Computed values

Calculations on a P-on-Si substitution complexed with a vacancy on the Si sublattice (P_Si–V_Si) in 4H-silicon carbide in P63mc, No. 186 (4H polytype, charge -1, spin 1, on the hexagonal site of Si and the quasi-cubic site of Si, about Cs symmetry) with PBEsol on HSE06 geometries (remark: such values missed their lab check; not corrected for spin contamination) yield a zero-field splitting D (spin-spin part only) of 1682 MHz and a size of the zero-field splitting E (spin-spin part only) of 267 MHz.